Task: estimate the PBEsol result for Cr substituting for Si (Cr_Si) in cubic Fe₂MnSi (Fm-3m) (1 in every 8 substituted).
Answer: density of states within about 0.4 eV of the Fermi level 0.897 states/eV per atom, spin polarisation near the Fermi level 72.88 %, net spin moment of the cell 25.75 μB and largest spin moment on one atom 2.520 μB

Q: What does HSE06 give for the (010) surface of Ga5P2Sb3 (Imm2) (10.3 Å film)?
A: The mean distance to the nearest neighbour is 2.459 Å, the distance between the film's outermost nuclei is 8.833 Å and the shortest distance between two atoms is 2.350 Å.

Task: estimate the r2SCAN+D3(BJ) result for cubic RhSr₂ (Fm-3m).
Answer: density of states within about 0.2 eV of the Fermi level 0.960 states/eV per atom and mean Fermi velocity 3.279 10⁵ m/s

Q: What does OFR2 give for a free-standing 2D crystal of monoclinic PdPtSe₄ (C2/m) (1-layer slab)?
A: The ionization energy is 5.6 eV.

Task: estimate the r2SCAN result for Br substituting for O (Br_O) (site 1 of 2) in red lead (Pb₃O₄) (1 in every 16 substituted).
Answer: lattice constant c 6.740 Å, mean distance from the doped site to its 3 nearest neighbours 2.914 Å and change in volume per atom 4.875 %

Q: What does BEEF-vdW give for a (100)-oriented tetragonal ClCuIO₂Sr₂ surface (I4mm) (5.9 Å thick film)?
A: The density of states within about 0.2 eV of the Fermi level is 0.498 states/eV per atom.

Q: What does vdW-DF2 give for a neutral vacancy on the Hf sublattice (v_Hf) in rhombohedral HfN₅V₂Zr₂ (R-3m) (40-atom simulation cell, with respect to the elemental phases) (remark: doubtful: it includes the strain energy of another functional's geometry)?
A: The formation energy is 0.9 eV.

Task: estimate the HSE06 result for Ti2Zr2Se7Te (Pm).
Answer: calculated band gap 0.0 eV

Q: What does vdW-DF2 give for a neutral vacancy on the Mo sublattice (V_Mo) (next to 2 S) in orthorhombic Mo₃S₄Te₄W (Pmm2) (24-atom simulation cell, with respect to the elemental phases) (remark: doubtful: it includes the strain energy of another functional's geometry)?
A: The formation energy is 2.6 eV.

Q: What does HSE06 give for monoclinic MgMn₂Pd₅ (C2/m)?
A: The density of states within about 0.4 eV of the Fermi level is 0.215 states/eV per atom and the largest spin moment on one atom is 4.430 μB.

Task: estimate the HSE06 result for a neutral In vacancy (9-fold site) in PtIn5 (I4/mcm) (24-atom cell, Pt-rich) (remark: doubtful: it includes the strain energy of another functional's geometry).
Answer: formation energy 0.3 eV

Task: estimate the r2SCAN+D3(BJ)-ATM+SOC result for the (010) surface of Y2IrSi (Amm2) (8.3 Å film) (remark: doubtful: it includes the strain energy of another functional's geometry).
Answer: surface energy 1.6 J/m2

Q: What does optB88-vdW give for orthorhombic MoTi₂Zn₂Zr (Cmmm)?
A: The calculated band gap is 0.0 eV.

Task: estimate the r2SCAN result for the (001) surface of FrCdI3 (C2/m) (18.2 Å film).
Answer: electron affinity 2.7 eV

Q: What does r2SCAN give for Zn substituting for In (Zn_In) in delafossite silver indium oxide (R-3m) (1 in every 7 substituted)?
A: The lattice constant a is 3.253 Å, the lattice constant c is 18.84 Å, the mean distance from the doped site to its 6 nearest neighbours is 2.127 Å and the change in volume per atom is -2.484 %.

Task: estimate the HLE17 result for a neutral O vacancy (site 3 of 5) in Ni2VPO7 (Cm) (33-atom cell).
Answer: net spin moment of the cell 11.99 μB and largest spin moment on one atom 1.626 μB

Task: estimate the PBEsol result for rhombohedral Ag₄CuSc (R3m).
Answer: calculated band gap 0.0 eV

Task: estimate the TM result for a neutral vacancy on the Ti sublattice (V_Ti) in tetragonal InIr₂Ti₂ (P4/mbm) (calculated in a cell of 30 atoms).
Answer: density of states within about 0.4 eV of the Fermi level 0.706 states/eV per atom

Q: What does MACE-MPA-0 (machine-learned potential) give for Au substituting for Al (Au_Al) in γ′-AlCu₃ (1 in every 8 substituted)?
A: The substitution energy is 0.9 eV.

Q: What does HSE06 give for a free-standing 2D crystal of FeNb₂S₆?
A: The density of states within about 0.4 eV of the Fermi level is 0.086 states/eV per atom, the spin polarisation near the Fermi level is 29.06 % and the largest spin moment on one atom is 2.513 μB.

Task: estimate the MACE-MPA-0 (machine-learned potential) result for InAl3As2Sb2 (P3m1).
Answer: lowest optical phonon at the zone centre (negative if imaginary) 35.38 cm⁻¹

Task: estimate the HSE06 result for a film, in (10-10) orientation, of AuPdSb₂ (thickness ~15 Å, Sn replacing the outermost Sb atoms).
Answer: density of states within about 0.2 eV of the Fermi level 0.345 states/eV per atom

Task: estimate the r2SCAN result for neutral H in an interstitial position (Hᵢ) in monoclinic GaIr₂ (P2/m) (calculated in a cell of 24 atoms).
Answer: density of states within about 0.4 eV of the Fermi level 0.470 states/eV per atom

Task: estimate the WC result for monoclinic Hg₃SeTe₄Zn₂ (C2) (remark: doubtful: it includes the strain energy of another functional's geometry).
Answer: energy of mixing from Zn5SeTe4 and Hg5SeTe4 in the I-4 structure 4.232 meV/atom

Q: What does HSE06 give for ZnTa2O6 (Imm2)?
A: The formation energy is -2.6 eV/atom.

Q: What does optPBE-vdW give for a (110)-oriented tetragonal C₅NbTa₂V₂ surface (I4/mmm) (8.7 Å thick film)?
A: The density of states within about 0.2 eV of the Fermi level is 0.532 states/eV per atom.

Q: What does HSE06 give for tetragonal Co₂Fe₃Ni₃ (P4mm)?
A: The density of states within about 0.2 eV of the Fermi level is 0.401 states/eV per atom, the spin polarisation near the Fermi level is -51.11 % and the largest spin moment on one atom is 3.139 μB.

Task: estimate the PBEsol result for orthorhombic NiRhTa₅V (Pmm2).
Answer: density of states within about 0.4 eV of the Fermi level 0.868 states/eV per atom, shear modulus (Hill average) 104.2 GPa, Young's modulus (Hill average) 271.2 GPa, highest zone-centre vibration of the computed cell 315.8 cm⁻¹, energy of mixing from V6RhNi and Ta6RhNi in the Pm-3 structure 24.55 meV/atom and Poisson's ratio (Hill average) 0.301

Q: What does r2SCAN+SOC give for a (100)-oriented tetragonal InPt₃ surface (I4/mmm) (8.1 Å thick film)?
A: The work function is 5.1 eV.

Task: estimate the HSE06 result for a neutral Ca-on-Pt antisite in CaLaPt2Ni6B2 (P6/mmm) (36-atom cell) (remark: doubtful: the average over energy may be far from the value at the Fermi level itself, and can even change the other way).
Answer: density of states within about 0.4 eV of the Fermi level 0.267 states/eV per atom

Q: What does HSE06 give for As substituting for O (1-fold site) in alpha-V2O5 (Pmmn) (1 in 20) (remark: doubtful: it includes the strain energy of another functional's geometry)?
A: The substitution energy is 0.7 eV.

Q: What does HSE06 give for a free-standing 2D crystal of tellurium trioxide?
A: The calculated widest gap near the Fermi level is 4.381 eV and the calculated gap between filled and empty levels is 4.381 eV.